Ruddlesden-Popper Ba2PbO4, +1.8% shear strain between [001] and [110]; DFT-PBE (remark: doubtful); shortest Ba nearest-neighbour distance: 2.544 Å; maximum first-shell bond length around barium: 2.544 Å
Ba2HfS4 (I4/mmm); DFT-PBE (remark: doubtful); shortest Ba nearest-neighbour distance: 3.083 Å
BaS2 (C2/c); DFT-PBE; shortest Ba nearest-neighbour distance: 3.173 Å; maximum first-shell bond length around barium: 3.279 Å
BaNi2As2 (C2/m), +2.4% biaxial strain in the (001) plane; DFT-PBEsol (remark: doubtful); shortest Ba nearest-neighbour distance: 3.423 Å
BaSrTi2O6 (Pm); DFT-PBE; shortest Ba nearest-neighbour distance: 2.785 Å; maximum first-shell bond length around barium: 3.024 Å
BaAu2PbO4 (C2/m); DFT-PBE; shortest Ba nearest-neighbour distance: 2.647 Å; maximum first-shell bond length around barium: 2.778 Å
BaZrAl4Ge4 (P2/m); DFT-PBE; shortest Ba nearest-neighbour distance: 3.133 Å; maximum first-shell bond length around barium: 3.675 Å
BaPO3 (P2_1/c); DFT-PBEsol; shortest Ba nearest-neighbour distance: 2.699 Å; maximum first-shell bond length around barium: 2.989 Å
beta-K2SO4-type Ba2SiO4, +1.5% biaxial strain in the (010) plane; DFT-PBEsol (remark: doubtful); shortest Ba nearest-neighbour distance: 2.635 Å
BaSrSi4 (P2/m); DFT-PBEsol; shortest Ba nearest-neighbour distance: 3.193 Å; maximum first-shell bond length around barium: 3.255 Å